Simulation summary

Within DFT-PBEsol, a two-dimensional structure of HfZrVSe6 (+2% equibiaxial in-plane strain) is found to have a magnetic moment of 0.23 μB per atom.
TiCoCuAl (space group No. 47) (in the TiCoPtAl lattice) was studied in revPBE, where its magnetic moment equals 0.15 μB per atom.
Within DFT (r2SCAN), TiSiN (space group No. 109) (+1.6% (001) biaxial strain, out-of-plane dimension fixed) is found to have a magnetic moment of 0.31 μB per atom.
lacunar spinel Mo4AlS8 (space group No. 216) was studied in DFT-PBEsol, where its magnetic moment equals 0.04 μB per atom.
FeNiB2 (space group No. 119) was studied in DFT-PBEsol, where its magnetic moment equals 0.25 μB per atom.
Within DFT-PBE, MnN (space group I-4m2) (+1.5% biaxial strain in the (001) plane, other dimensions held) is found to have a magnetic moment of 0.00 μB per atom.
MnFePtNi9 (space group No. 99) was studied in DFT-PBEsol, where its magnetic moment equals 1.01 μB per atom.
Mn2NiMgAl4 (space group No. 47) was studied in DFT (LDA), where its magnetic moment equals 0.60 μB per atom.